First-principles data

| crystal | symmetry | case | theory | remark | result |
|---|---|---|---|---|---|
| RhAg8 | I4/mmm | (110) face, d_slab = 12.0 Å | vdW-DF2 | doubtful: it includes the strain energy of another functional's geometry | surface energy 0.6 J/m² |
| Au4Cu4In | I4/m | (100) face, d_slab = 16.1 Å | r²SCAN | - | mean distance to the nearest neighbour 2.573 Å; distance between the film's outermost nuclei 14.82 Å; shortest distance between two atoms 2.488 Å |
| NbPt2 | Immm | (110) face, d_slab = 4.6 Å | r²SCAN | - | surface energy 1.9 J/m² |
| Ga4N3P | R3m | (11-20) face, d_slab = 5.0 Å | r2SCAN+SOC | doubtful: it includes the strain energy of another functional's geometry | surface energy 1.2 J/m² |
| Y2CoIn2 | C2/m | - | PET-OMat-S (machine-learned potential) | - | elastic Debye temperature 221.7 K |
| Zr2Rh2Au | P4/mbm | - | PBEsol | without LO-TO splitting | top optical phonon 236 cm⁻¹ |
| W2Pt4Ni3 | C2/m | (100) face, d_slab = 8.1 Å | WC | doubtful: it includes the strain energy of another functional's geometry | surface energy 3.4 J/m² |
| RhCo3Pt2 | P-3m1 | - | SOGGA | - | density of states within about 0.2 eV of the Fermi level 1.198 states/eV per atom; spin polarisation near the Fermi level -53.97 %; largest spin moment on one atom 1.918 μB |
| Si2GeSn | Fmm2 | - | LDA | - | volume 24 Å³ per atom |
| Ti2Os3RuSi2 | Pn-3m | - | MS-PBEl | - | volume 13 Å³ per atom |
| Sc5RhAu4 | P4/mmm | (110) face, d_slab = 9.4 Å | r2SCAN+SOC | doubtful: it includes the strain energy of another functional's geometry | surface energy 1.2 J/m² |
| BaLaTe2 | P63/mmc | neutral barium monovacancy, supercell of 32 atoms | r²SCAN | - | density of states within about 0.4 eV of the Fermi level 0.479 states/eV per atom |
| Hf4AuSiC2 | Amm2 | - | PBEsol | - | density of states within about 0.4 eV of the Fermi level 0.447 states/eV per atom |
| Ti2Rh | I4/mmm | lithium incorporated on the rhodium sublattice, substitution level 1/9 | PBEsol | - | density of states within about 0.4 eV of the Fermi level 0.665 states/eV per atom |
| Ba2CaS3 | Immm | (100) face, d_slab = 4.3 Å | HSE06 | - | mean distance to the nearest neighbour 2.815 Å; distance between the film's outermost nuclei 4.668 Å; shortest distance between two atoms 2.690 Å |
| RaAg2SnSe4 | I222 | (001) face, d_slab = 8.5 Å | HSE06 | - | electron affinity 3.7 eV |